When Ge(100) 2×1 with both atoms of every dimer bearing one Cl, and F in place of 1.6 Cl per nm² (1.28 nm² cell) is calculated with r2SCAN+rVV10 (remark: from a provisional projection), the pre-modification mean ICOHP of the Ge-Ge back bonds that survive, at surface Ge that becomes bonded to 1 added F is -4.98 eV and the final-state average ICOHP of the unbroken back bonds to Ge of surface Ge atoms having 1 added F neighbours is -5.08 eV.